DFT results

Q: What does r2SCAN+rVV10 give for an unsupported 8-cation-layer ZrO2 (011) slab cleaved from the monoclinic P21/c phase (uncapped, lattice free to relax in plane, pre-relaxation areas) (remark: not checked against measurements; the k-mesh can miss a band edge)?
A: The electron affinity from the bulk CBM, averaged over both surfaces is 2.31 eV.